Li12BiSb3 [Pm-3m] by DFT-r2SCAN -> hole mass (harmonic mean over directions) 0.280 m_e, energy of mixing from Li3Sb and Li3Bi in the Fm-3m structure 0.578 meV/atom
Cd₂HgZnSe₃S [Pmm2, no. 25] by GLLB-SC (remark: doubtful) -> hole mass (harmonic mean over directions) 0.211 m_e
Cs₂SCl₄Br₂ [I4/mmm, no. 139] by WC (remark: doubtful) -> hole mass (harmonic mean over directions) 2.257 m_e
InAuZrCl6 [P3m1] by TM -> hole mass (harmonic mean over directions) 0.963 m_e
yttrium niobate (YNbO₄) [C2/m, no. 12] by DFT-PBEsol (remark: doubtful) -> hole mass (harmonic mean over directions) 8.272 m_e
BeCd₄Se₅ [I-4, no. 82] by MGGAC -> hole mass (harmonic mean over directions) 0.388 m_e
CsLaPbF6 [P3] by DFT-r2SCAN (remark: doubtful) -> hole mass (harmonic mean over directions) 3.385 m_e
CdZn₂Se₂Te [P3m1, no. 156] by DFT-r2SCAN -> hole mass (harmonic mean over directions) 0.228 m_e
MgLuCuP₂ [P3m1, no. 156] by TASK -> hole mass (harmonic mean over directions) 0.268 m_e
AgSc₃As₂Se₂ [P-4m2, no. 115] by DFT (LDA) -> hole mass (harmonic mean over directions) 0.933 m_e
Li₂CdSnTe₄ [I-4, no. 82] by SOGGA11 -> hole mass (harmonic mean over directions) 0.604 m_e
Cs₃HF₂ [P-3m1, no. 164] by LAK (remark: doubtful) -> hole mass (harmonic mean over directions) 8.887 m_e
GaAlNP [Pmc2₁, no. 26] by DFT-r2SCAN -> hole mass (harmonic mean over directions) 0.476 m_e
Au₂MnZrSe₄ [Fmm2, no. 42] by DFT-r2SCAN (remark: doubtful) -> hole mass (harmonic mean over directions) 0.875 m_e
Sr3WO6 [C2/m] by vdW-DF -> hole mass (harmonic mean over directions) 2.774 m_e
RbKLi₂Se₂ [P4mm, no. 99] by DFT-PBEsol -> hole mass (harmonic mean over directions) 0.901 m_e, shear modulus (Hill average) 14.85 GPa, Young's modulus (Hill average) 37.09 GPa, elastic constant C11 50.14 GPa, elastic constant C12 10.50 GPa
Na₂InGaH₄ [Amm2, no. 38] by DFT-r2SCAN -> hole mass (harmonic mean over directions) 0.246 m_e
KLi₂Sb [Amm2, no. 38] by WC (remark: doubtful) -> hole mass (harmonic mean over directions) 0.419 m_e
Na₂ThSnS₄ [P2/m, no. 10] by r2SCAN+SOC -> hole mass (harmonic mean over directions) 0.765 m_e
Zn₄SSe₂Te [Pmm2, no. 25] by PBEsol+U (remark: doubtful) -> hole mass (harmonic mean over directions) 0.444 m_e
RbKNaAs [F-43m, no. 216] by DFT-r2SCAN -> hole mass (harmonic mean over directions) 0.425 m_e
YInSe3 [R3c] by BEEF-vdW -> hole mass (harmonic mean over directions) 0.723 m_e
KLiCdS₂ [P2/c, no. 13] by DFT (LDA) -> hole mass (harmonic mean over directions) 0.695 m_e
MgY₂O₄ [Cmce, no. 64] by DFT-PBEsol (remark: doubtful) -> hole mass (harmonic mean over directions) 1.750 m_e